BaPtAuBiSb (100) (P21/m, #11), t_film = 9.8 Å by HSE12s+SOC => calculated band-gap energy 0.00 eV
Ba2Mg6In (100) (C2/m, #12), t_film = 5.3 Å by PBEsol => vacuum work function 2.84 eV
ScBi2SbTe6 (Pm, #6), As atom occupying a Te lattice site (AsTe) (site 1 of 6), 1 of 24 replaced by LDA (remark: doubtful: it includes the strain energy of another functional's geometry) => ΔE_sub 0.87 eV
Ca2Pt4NiGe3 (P-4m2, #115), neutral H at an interstitial site (H_{i}), periodic cell with 30 atoms by r2SCAN => density of electronic states g(E) within roughly 0.4 eV on either side of the Fermi level 0.549 states/eV per atom
Ag2Zn2InGaS6 (P1, #1) by PET-OMAD-S (machine-learned potential) => polycrystalline transverse sound velocity 2.179 km/s, elastic-constant Debye temperature T_D 263.3 K
CeRh2Sn2 (100) (P4/nmm, #129), t_film = 4.4 Å by r²SCAN+SOC (remark: doubtful: it includes the strain energy of another functional's geometry) => γ_surf 0.96 J m-2
Zr6C5 (110) (C2/m, #12), t_film = 9.5 Å by r2SCAN => density of electronic states g(E) within roughly 0.2 eV on either side of the Fermi level 0.411 states/eV per atom
TaMnRuGa (110) (F-43m, #216), t_film = 8.5 Å by PBEsol => net magnetization 0.42 μB per atom